Simulation summary

Al3Sb2As in P3m1
functional: DFT (PBEsol)
hole mass (harmonic mean over directions): 0.182 m_e
shear modulus (Hill average): 31.22 GPa
Young's modulus (Hill average): 79.45 GPa
elastic constant C11: 104.5 GPa
elastic constant C12: 36.81 GPa

Cd2CaAs2 in P-3m1, -1% isotropic strain within the (0001) plane
functional: PBEsol+D3
hole mass (harmonic mean over directions): 0.093 m_e
energy relative to the unstrained cell: 1.863 meV/atom
mean in-plane stress, positive in tension: -1.353 GPa

NaAsF4 in R-3m
functional: rev-vdW-DF2
hole mass (harmonic mean over directions): 3.601 m_e

tetragonal perovskite strontium zirconate, ε_[001] = +1.6%, uniaxial
functional: BLYP
remark: doubtful
hole mass (harmonic mean over directions): 2.529 m_e